First-principles data

Compound; Symmetry; System; Method; Largest long-lived d-shell local moment in the paramagnetic state [μ_B]; Largest instantaneous d-electron local moment [μ_B]; Mass enhancement factor
NiWP2; No. 194; (10-10) face, 5.7 Å slab; PBEsol+DMFT; 0.028; 0.995; 1.049